Simulation summary

compound, system, theory, remark, result
the reaction Si(CH3)2(OC(CH3)(CHC(CH3)(O)))* → acac* + Si(CH3)2* on Mo(110), acac: acetylacetonate, r²SCAN+rVV10//rev-vdW-DF2, not checked against measurements, reaction energy (each species adsorbed separately) -0.31 eV
CH₃C(O)NCH* + O* → CH₃C(O)NC* + OH* step on the (10-15) surface of Ru, -, optB88-vdW//rev-vdW-DF2, not checked against measurements, reaction energy (each species adsorbed separately) 0.00 eV
the reaction SiH2F2* → SiHF2* + H* on Si-terminated NbSi2(10-12), -, r²SCAN+rVV10//rev-vdW-DF2, not checked against measurements, reaction energy (each species adsorbed separately) -0.31 eV
amorphous Si₃N₄ with surface densities of 4.3 NH₂ and 4.3 NH per nm², "reaction N-H* + Ru(tmm)(CO)3 → N-Ru(CO)3(tmm·H)* (Ru(tmm)(CO)3 = tricarbonyl(trimethylenemethane)ruthenium) at a full inhibitor layer of HCOOH (bound by HCOOH + NH2* → CHO2* + NH3; 4.3 per nm²), less one molecule per cell,, simulation cell cross-section 1.16 nm²", rev-vdW-DF2//r²SCAN+rVV10, not checked against measurements; its edge-sharing tetrahedra may be unusually reactive; one patch of a glass that a learned potential made; the slab has a lower form, reaction energy (from the separated reactants to the adsorbed products) 0.10 eV